First-principles data

With DFT (r2SCAN), we obtain for interstitial H segregated to the RuAl(110)/TiN(111) interface with Ti termination of the TiN (1.64 nm² of interface per solute atom, surface cell ratio 13:21, relative rotation 11.3°, residual TiN strain 1.7% / -1.2%) (remark: this method missed its lab check; an idealized interface, with no sites tried inside the TiN; the conductor would break within itself first) a Rice-Wang embrittlement energy per solute atom, signed negative for embrittlers and positive for cohesion enhancers, solute ending up on the RuAl fracture surface of -0.48 eV and a solute-induced change in the work of separation per unit area, with the solute left on the RuAl fracture surface of -0.05 J/m^2.
Calculations on interfacial N in the Ru(0001)/Ti-TiN(111) coincidence interface (Ti-terminated TiN) (1.01 nm² of interface per solute atom, surface cell ratio 16:13, relative rotation 13.9°, residual TiN strain 0.3% / 0.3%) with DFT (PBEsol) (remark: the same calculation in r2SCAN missed its lab check; an idealized interface, with no sites tried inside the TiN; the conductor would break within itself first) yield a Rice-Wang change in work of separation per solute atom, solute on the Ru fracture surface (negative if embrittling) of -0.07 eV.
With DFT (PBEsol), we obtain for silicon at the Σ5 (310)[001] symmetric tilt grain boundary in bcc molybdenum (solute coverage of one atom per 0.78 nm²) (remark: only its sign in r2SCAN was checked against measurements) a Rice-Wang ΔW_sep per solute, no solute migration to a better surface site after cleavage (< 0 embrittling) of -0.98 eV.
With DFT (r2SCAN), we obtain for Sc at the Σ11 (113)[1-10] symmetric tilt grain boundary in fcc Rh (one solute atom per 0.84 nm²) (remark: only its sign was checked against measurements) a Rice-Wang change in work of separation per solute atom, solute at its most stable site on either fracture surface (negative if embrittling) of -0.32 eV and a change in the Griffith work of interfacial separation due to the solute (most stable site on either fracture surface) of -0.06 J/m^2.
With DFT (r2SCAN), we obtain for W substituting for Ni at the Σ3 (112)[1-10] symmetric tilt grain boundary in CsCl-type NiAl (one solute atom per 0.80 nm²) (remark: not checked against measurements) a Rice-Wang ΔW_sep per solute, no solute migration to a better surface site after cleavage (< 0 embrittling) of 0.74 eV, a change in the Griffith work of interfacial separation due to the solute (solute left at the site where cleavage finds it) of 0.15 J/m^2 and a segregation energy at the free surface without solute redistribution after cleavage, zero at a substitutional site in bulk NiAl (negative = segregates) of 0.15 eV.
With RPBE, we obtain for interstitial N in the Σ11 (113)[1-10] symmetric tilt GB of CaF2-structured NiSi2 (solute coverage of one atom per 0.72 nm²) (remark: not checked against measurements) a Rice-Wang change in work of separation per solute atom, solute at its most stable site on either fracture surface (negative if embrittling) of -0.68 eV.
Calculations on interstitial H at the Σ5 (210)[001] symmetric tilt grain boundary in L12 Al3Sc (solute coverage of one atom per 1.12 nm²) with DFT (r2SCAN) (remark: not checked against measurements) yield a Rice-Wang change in work of separation per solute atom, solute at its most stable site on either fracture surface (negative if embrittling) of -0.66 eV, a change in the Griffith work of interfacial separation due to the solute (most stable site on either fracture surface) of -0.09 J/m^2 and a surface binding energy of the solute with respect to an interstitial site in bulk Al3Sc, most stable site on either fracture surface, negative for binding of -1.13 eV.
With DFT (r2SCAN), we obtain for B20-structured CoSi(001) / TiN(111) (N-terminated) coincidence interface containing interstitial F (1.15 nm² of interface per solute atom, surface cell ratio 6:15, relative rotation 0°, residual TiN strain 1.5% / -2.4%) (remark: this method missed its lab check; an idealized interface, with no sites tried inside the TiN; may not be fully relaxed; the host has moments that may be an artifact; the interface was relaxed in a higher electronic state) a Rice-Wang embrittlement energy per solute atom, signed negative for embrittlers and positive for cohesion enhancers, solute ending up on the CoSi fracture surface of -2.19 eV and a solute-induced change in the work of separation per unit area, with the solute left on the CoSi fracture surface of -0.30 J/m^2.
With rev-vdW-DF2, we obtain for interstitial O at the coincidence interface of Si-terminated CoSi2(111) with two sheets of graphene (one solute atom per 1.10 nm², matched at 3:7 surface cells, rotated by 10.9°, graphene strained by 0.1% and 0.1%) (remark: the same calculation in r2SCAN missed its lab check; an idealized interface, with no sites tried inside the graphene) a change in work of separation per solute atom (Rice-Wang model, solute left on the graphene surface, negative for embrittlement) of 3.32 eV.
With DFT (PBEsol), we obtain for Mn at the Σ3 (111)[1-10] symmetric tilt grain boundary in fcc Cu (one solute atom per 0.66 nm²) (remark: only its sign in r2SCAN was checked against measurements) a Rice-Wang change in work of separation per solute atom, solute at its most stable site on either fracture surface (negative if embrittling) of 0.03 eV.
With RPBE+D4, we obtain for interfacial Cl in the Cu(111)/two-layer graphene coincidence supercell (one solute atom per 0.66 nm², matched at 12:13 surface cells, rotated by 16.1°, graphene strained by -1.5% and -1.5%) (remark: the same calculation in r2SCAN missed its lab check; an idealized interface, with no sites tried inside the graphene) a Rice-Wang change in work of separation per solute atom, solute on the Cu fracture surface (negative if embrittling) of -1.57 eV.
Calculations on Ni at the Σ7 (21-30)[0001] symmetric tilt grain boundary in hcp Ru (one solute atom per 0.61 nm²) with DFT (PBEsol) (remark: only its sign in r2SCAN was checked against measurements; the host has moments that may be an artifact) yield a Rice-Wang ΔW_sep per solute, no solute migration to a better surface site after cleavage (< 0 embrittling) of -0.18 eV.
With DFT (r2SCAN), we obtain for fcc Ir Σ5 (001) twist grain boundary containing C (solute coverage of one atom per 0.74 nm²) (remark: only its sign was checked against measurements) a Rice-Wang change in work of separation per solute atom, solute at its most stable site on either fracture surface (negative if embrittling) of -1.91 eV and a change in the Griffith work of interfacial separation due to the solute (most stable site on either fracture surface) of -0.41 J/m^2.
Calculations on Mn substituting for Cu at the (112)[1-10] symmetric tilt grain boundary in θ-CuAl2 (one solute atom per 0.83 nm²) with DFT (PBEsol) (remark: not checked against measurements; the fracture surfaces are metastable) yield a Rice-Wang change in work of separation per solute atom, solute at its most stable site on either fracture surface (negative if embrittling) of 0.58 eV.
With rev-vdW-DF2, we obtain for S substituting for Ti at the coincidence interface of C54 TiSi2(001) with two sheets of graphene (one solute atom per 0.59 nm², matched at 1:4 surface cells, rotated by 0.1°, graphene strained by -2.8% and -3.4%, with a the shortest axis and c the longest) (remark: the same calculation in r2SCAN missed its lab check; an idealized interface, with no sites tried inside the graphene) a Rice-Wang embrittlement energy per solute atom, signed negative for embrittlers and positive for cohesion enhancers, solute ending up on the TiSi2 fracture surface of -1.25 eV.
With RPBE, we obtain for B at the coincidence interface of Rh(111) with N-terminated WC-type TaN(0001) (one solute atom per 1.00 nm², matched at 16:13 surface cells, rotated by 13.9°, TaN strained by 1.5% and 1.5%) (remark: the same calculation in r2SCAN missed its lab check; an idealized interface, with no sites tried inside the TaN; the fracture surfaces are metastable) a Rice-Wang embrittlement energy per solute atom, signed negative for embrittlers and positive for cohesion enhancers, solute ending up on the TaN fracture surface of -0.58 eV.